Simulation summary

We ran r2SCAN molecular dynamics on the recoil ejection of Cl from the surface of initially bare Al(110), then modified (added Cl: 1.1 per nm²) (kick along the outward normal to the Cl atom, which has 1 Cl-Al bond to the surface and is outermost, 0.90 nm² cell at 0 K, one trajectory after a recoil of 4.867 eV) (remark: the fragment may still share charge with the slab where its flight was stopped) and found that its surface-normal KE of Cl (t = 111.29 fs) is 0.78 eV.